When the point defect Rh(Al) in rhombohedral aluminum fluoride is calculated with HSE06 (remark: this charge state isn't settled), the distance from the Rh atom to its nearest neighbour, F (charge +2) is 1.82 Å, the displacement of the Rh atom from the lattice site (charge +2) is 0.00 Å, the distance from the Rh atom to its nearest neighbour, F (charge +1) is 1.89 Å, the displacement of the Rh atom from the lattice site (charge +1) is 0.01 Å, the distance from the Rh atom to its nearest neighbour, F (charge 0) is 1.94 Å and the displacement of the Rh atom from the lattice site (charge 0) is 0.00 Å.